Simulation summary

Within DFT-PBEsol, a Ru-on-Ir substitution in BaIr₂Ga₉ (P6/mmm, No. 191) (1 out of 4) is found to have a substitution energy E_sub of 0.10 eV.
A Se-on-Si substitution in antifluorite Mg₂Si (1 out of 16) was studied in MACE-MPA-0 (machine-learned potential), where its substitution energy E_sub equals -1.50 eV.
Within HSE06+D3(BJ), an Au-on-Se substitution in beta-InSe (1 out of 16) (remark: doubtful: it includes the strain energy of another functional's geometry) is found to have a substitution energy E_sub of 2.68 eV.
A N-on-O substitution (site 2 of 5) in LuScHfO₅ (Cmc2₁, No. 36) (1 out of 20) was studied in MACE-MPA-0 (machine-learned potential), where its substitution energy E_sub equals 4.55 eV.